Calculated properties

With MACE-MPA-0 (machine-learned potential), we obtain for Y6C3Se2S (C2/m) (at 3 GPa) a lowest optical phonon frequency at Γ (imaginary shown as negative) of 116.5 1/cm.